First-principles data

Compound  System  Theory  Remark  Result
one added water molecule (whole or as two hydroxyls) in amorphous Ga-Zn oxide (Ga:Zn = 1:5)  -  DFT-HSE06  a learned potential made the glass; not checked against measurements, and a related check on crystals missed  standard deviation over sites beside voids of the energy as two hydroxyls less that as the whole molecule 0.51 eV
clean W(110) surface  reaction MoCl5 → MoCl4* + Cl* at a full inhibitor layer of acetic acid (bound by AcOH → C2H3O2* + ½ H2; 7.4 per nm²), less one molecule per cell,, surface cell area 1.48 nm², p = 10 Pa  transition-state theory on r²SCAN+rVV10  not checked against measurements; each molecule is taken to wait as the bound ion; the adsorbed precursor is ionized, so this holds only at about one per cell; the inhibitors move aside, over an unknown barrier; with estimated vibrations  Arrhenius Ea of the reaction from the adsorbed state at 400 °C 1.06 eV; log10 of the pre-exponential factor for the reaction from the adsorbed state in s⁻¹ at 400 °C 11.4; log10 of the rate constant from the adsorbed state in s⁻¹ at 400 °C 3.5; log10 of the forward rate per site in s⁻¹ at 400 °C, ignoring the reverse reaction 3.4
symmetric [1-10] tilt boundary Σ19 (116) with Ni solute in its core in body-centred cubic Mo  solute coverage 1.63 atoms/nm²  DFT-r2SCAN  this method missed its lab check  segregation energy at the most stable site, relative to the most stable site in bulk Mo (negative = bound) -1.76 eV
(101)-oriented α-cristobalite SiO2 capped with 4.9 NH2 per nm² of surface  butanethiol adsorbed, lateral cell area: 1.63 nm²  r²SCAN+rVV10  the slab has a lower form; the surface is metastable, as it has a lower form  d_min(S_molecule–H_surface) 2.66 Å; net Bader charge on the adsorbed molecule 0.01 e